First-principles data

According to LC-ωPBE-D3(BJ)/SMD//B3LYP-D4, Si–O bond rupture on acid hydrolysis of SiH3-OH with H3O⁺ in aqueous medium (3 further explicit waters, etchant at 1 mol/L, associative path) (remark: this method missed its lab check; the change with temperature is unreliable; probably too high, as the hydronium must stay beside the bond) has a log10 of the Eyring rate per bond in s⁻¹ (80 °C, 1 mol/L of etchant) of 4.4 and a log10 of the Eyring rate per bond in s⁻¹ (160 °C, 1 mol/L of etchant) of 4.6. At the HISS level, a Si vacancy near the interface of Si2N2O on Si(001) (3.5 Å into the Si from interface 1) (remark: one site in one model; one charge is only metastable; the same calculation in HSE06 missed its lab check) shows a transition level above valence band of Si (-2/-3) of 1.99 eV. At the rev-vdW-DF2//r2SCAN+rVV10 level, acetylacetone (enol) adsorbed on β-Si3N4(0001) with 6.0 Cl and 6.0 NH per nm² (coverage 0.67 per nm², intact) (remark: not checked against measurements) shows an adsorption energy (negative if bound) of -0.37 eV. At the r2SCAN+rVV10 level, the etch step CCl4(g) → CCl3 (near the surface, with no covalent bond to it) + Cl (on 1 Al), with the surface's Al-O formed, where the CCl3 is held as a cation (CCl4 breaking its C-Cl bond) on clean a-Al2O3 surface (1.11 nm² cell) (remark: one patch of a glass that a learned potential made; so low a frequency is only rough) shows a lower bound on the transition state's imaginary frequency of 110 cm-1. At the LC-ωPBE-D3(BJ)/SMD//B3LYP-D4 level, Si-O bond breaking by H3PO4(aq) in SiO2 modeled as a Si(OH)F2-OSiH3 cluster (6 further explicit waters, etchant at 1 mol/L, associative path) (remark: this method missed its lab check; in ωB97M-V/SMD it lies below a neighboring minimum, so is no barrier from that side) shows a Gibbs energy of the second transition state relative to the separated reactants (H transfer, 25 °C) of 46.8 kJ/mol and a Gibbs energy of the third transition state relative to the separated reactants (Si-O breaks, 25 °C) of 53.6 kJ/mol. According to LAK ΔSCF on r2SCAN geometries, a Zn atom (with a share of the trapped electrons; neighbours O at 2.00, 2.02 and 2.03 Å; nearest metal Ga at 2.46 Å; 1.57 Å from the defect) at an O vacancy (charge 0; the missing O was bonded to 1 In, 1 Ga and 1 Zn; nearest metals Ga at 1.4 Å, Zn at 1.6 Å, In at 2.1 Å, Zn at 3.3 Å and Zn at 3.4 Å) in non-crystalline In–Ga–Zn oxide with [In]:[Ga]:[Zn] = 5:1:3 (remark: not checked against measurements; a learned potential made the glass) has a core-level Zn 2p binding-energy shift (relative to its element's mean in the defect-free film) of -0.02 eV. According to rev-vdW-DF2, gaseous Zn2(C7H14NS2)4 (C7H14NS2 has SMILES CCCCN(CC)C(=S)[S-]) (from the crystal with space group Pbca, 4 formula units per primitive cell, an ordered model of a disordered crystal) has a dipole moment of 0.41 D and a mean Zn-S bond length of 2.380 Å. At the r²SCAN level, tetragonal titanium monoaluminide (P4/mmm) (L10 structure, in tension along [100], other stresses relaxed) (remark: run without spin, though a magnetic state lies lower at the highest stress; past the first instability in r2SCAN) shows a true tensile stress (at 15% tensile strain) of 17.0 GPa and a true tensile stress (at 17.5% tensile strain) of 17.6 GPa. According to transition-state theory with Eckart tunneling on PBE0-D3(BJ)//ωB97X-D3(BJ), gas-phase ligand exchange between GeCl4 and GeH4 to form GeHCl3 and GeH3Cl (remark: not checked against measurements) has a log10 of the rate constant in cm³ molecule⁻¹ s⁻¹ (100 °C, high-pressure limit) of -36.5, a log10 of the rate constant in cm³ molecule⁻¹ s⁻¹ (200 °C, high-pressure limit) of -31.5, a log10 of the rate constant in cm³ molecule⁻¹ s⁻¹ (300 °C, high-pressure limit) of -28.2 and a log10 of the rate constant in cm³ molecule⁻¹ s⁻¹ (400 °C, high-pressure limit) of -25.9. At the rev-vdW-DF2 level, the reaction Zr(N(CH3)2)4(g) + 2 SiH3N(CH3)2(g) → ZrSi2(s) + 6 CH3NCH2(g) + 6 H2(g) (remark: this method missed its lab check, putting depositions too far uphill) shows an electronic reaction energy of 7.08 eV, a reaction free energy with each gas at 1 bar (200 °C) of 0.39 eV, a reaction free energy with each gas at 1 bar (300 °C) of -0.77 eV and a reaction free energy with each gas at 1 bar (400 °C) of -1.94 eV. According to DD-r2SCAN, copper incorporated on the titanium sublattice in anatase (titanium(IV) oxide) (net spin 4 μB at charge +1 and 3 μB at charge 0) (remark: the same atoms are lower as another defect) has a mass-weighted displacement ΔQ between the charge states (+1/0) of 2.51 amu^½ Å and a largest displacement of an atom between the charge states (+1/0) of 0.20 Å. According to HSE06 (partly with r2SCAN force constants) + T-matrix and Boltzmann transport, hafnium incorporated on the boron sublattice in cubic boron monoarsenide (charge -1, Hf relaxed off the site, like an interstitial beside a vacancy, no free-carrier scattering) (remark: the same calculation in r2SCAN missed its lab check on dopants that give free carriers; may not be converged in the phonon mesh; rough, as it's largely extrapolated to long waves; rough, as its electronic state depends on the k-points; rough, as a distortion around the defect is nearly unstable) has a lattice thermal conductivity at 300 K (1e21 defects/cm³) of 13.8 W/(m K).